Computed values

compound & case & method & remark & result \\
\hline
amorphous InGaZnO4 (cooled at 270 K/ps) & O atom (neighbours Zn at 1.95 Å (which has 4 O), Zn at 1.97 Å (4 O), In at 2.21 Å (4 O), In at 2.49 Å (5 O); 3.15 Å from the defect) at an O vacancy (charge +1; the missing O was bonded to 1 In and 2 Zn; nearest metals Zn at 1.7 Å, In at 1.9 Å, Zn at 2.3 Å, In at 3.3 Å and Zn at 3.3 Å) & LAK on r²SCAN geometries & not checked against measurements; a learned potential made the glass; it may ionize in a larger cell; this form is never the stable one in HSE06 & A$_{iso}$(¹⁷O) -82.0 MHz; principal ¹⁷O HFCC (smallest in magnitude) -67.0 MHz; ¹⁷O hyperfine coupling A$_{yy}$ (intermediate-magnitude principal value) -68.0 MHz; principal ¹⁷O hyperfine coupling constant of largest magnitude -112 MHz \\
amorphous Al2O3 with 7.2 F per nm² & reaction AlBr2* + F* + SiBr4(g) → AlBr3* + SiFBr3(g) at a top Al atom (originally bonded to 2 O and 2 F), 1.11 nm² cell & r²SCAN+rVV10 & not checked against measurements; a state may be metastable; one patch of a glass that a learned potential made; the surface is metastable, as it has a lower form & reaction energy of the ligand uptake step 0.91 eV \\
rutile TiO2 with 3 Sc for Ti and 1 interstitial Sc in 12 formula units & lowest arrangement found, stress-free, space group P1, the ideal rutile cell's axes a ≤ b & PBEsol on r²SCAN+rVV10 geometries & not checked against measurements; the rutile cell can't hold a distortion that may lower it & a-axis Born effective charge averaged over the O atoms -2.56 e; mean O BEC along b -2.78 e; mean oxygen Born dynamical charge along c -3.14 e \\
fcc Ir Σ9 (114)[1$\bar{1}$0] symmetrical tilt grain boundary with Si impurity & one segregated atom for every 1.25 nm² of boundary & r2SCAN & not checked against measurements; the parted cell's thin grains changed as it relaxed & surface binding energy of the solute relative to a substitutional site in bulk Ir, negative for binding, at the most stable site on either fracture surface -1.84 eV \\